Calculated properties

We ran DFT-PBE on Mg replacing In (Mg(In)) in pyrochlore In2Ge2O7 (1 out of 8) and found that its calculated gap between the highest occupied and lowest unoccupied levels is 0.000 eV.

We ran DFT-r2SCAN on Ge substituting for Ga (next to 1 N and 3 P) in Ga4Al2P5N in C2 (25% Ge) and found that its calculated gap between the highest occupied and lowest unoccupied levels is 0.000 eV.

We ran PBE+D3(BJ) on As replacing Te (As(Te)) (site 2 of 2) in In1 Te1 in R3m (1 out of 14) and found that its calculated gap between the highest occupied and lowest unoccupied levels is 0.000 eV.

We ran GFN1-xTB (tight binding) on Bi replacing W (Bi(W)) (next to 3 S and 3 Se) in ordered WS1.5Se0.5 in P3m1 (1 out of 8) (remark: doubtful: it relaxed to a cell whose proportions differ from the given one's by over 8%) and found that its calculated gap between the highest occupied and lowest unoccupied levels is 0.000 eV.

When a neutral vacant Cd site (Va(Cd)) in ordered Cd0.25Hg0.75Se in P-42m (-0.5% biaxial strain in the (001) plane, 32-atom supercell) is calculated with PBEsol+D3, the calculated gap between the highest occupied and lowest unoccupied levels is 0.000 eV.

When a neutral Se-on-Pt antisite in SnPtS2Se2 in P3m1 (24-atom cell) is calculated with vdW-DF-cx, the calculated gap between the highest occupied and lowest unoccupied levels is 0.199 eV.

When a neutral Fe vacancy in FeSbO4 in Cmmm (24-atom cell) is calculated with optB88-vdW (remark: doubtful: the moment doesn't fit the electron count, so bands are partly filled on this k-mesh), the calculated gap between the highest occupied and lowest unoccupied levels is 0.000 eV.

When a neutral Mg-on-Co antisite (Mg(Co)) in Co1 Ge1 Mg1 O4 in Imma (calculated in a cell of 28 atoms) is calculated with DFT-HSE06, the calculated gap between the highest occupied and lowest unoccupied levels is 3.312 eV, the total magnetic moment per cell is 3 μB and the maximum spin magnetic moment on a single atom is 2.498 μB.

We ran DFT-HSE06 on a neutral Se-on-W antisite (Se(W)) in Mo1 S2 Se2 W1 in P-6m2 (calculated in a cell of 24 atoms) and found that its calculated gap between the highest occupied and lowest unoccupied levels is 0.623 eV.

We ran DFT-PBE on a neutral In vacancy (site 2 of 2) in InGaAs2 in P-4m2 (24-atom cell) and found that its calculated gap between the highest occupied and lowest unoccupied levels is 0.000 eV.

When S substituting for F in rutile MgF2 in P42/mnm (1 in 16) is calculated with PBE0@PBE, the calculated gap between the highest occupied and lowest unoccupied levels is 3.315 eV, the total magnetic moment per cell is 1 μB and the maximum spin magnetic moment on a single atom is 0.463 μB.

We ran optB86b-vdW on Ge replacing Sb (Ge(Sb)) (next to 4 Ga) in ordered In0.4Ga0.6Sb in Imm2 (20% Ge doping) and found that its calculated gap between the highest occupied and lowest unoccupied levels is 0.000 eV.

We ran DFT (LDA) on a neutral Cu interstitial (Cu(i)) in Ge2 Si5 in Imm2 (calculated in a cell of 28 atoms) and found that its calculated gap between the highest occupied and lowest unoccupied levels is 0.000 eV.

When Si replacing P (Si(P)) (next to 2 Nb and 4 Ta) in N1 Nb2 P3 Ta2 in C2 (16.7% Si doping) is calculated with DFT-r2SCAN, the calculated gap between the highest occupied and lowest unoccupied levels is 0.000 eV.

When a neutral vacant Ge site (Va(Ge)) (site 6 of 6) in ordered Sn0.25Si0.25Ge0.5 in Pm (calculated in a cell of 24 atoms) is calculated with DFT-r2SCAN, the calculated gap between the highest occupied and lowest unoccupied levels is 0.000 eV.

We ran PBE+D3 on a neutral vacant C site (Va(C)) (site 4 of 8) in C4 Si1 in R3m (calculated in a cell of 40 atoms) and found that its calculated gap between the highest occupied and lowest unoccupied levels is 0.116 eV.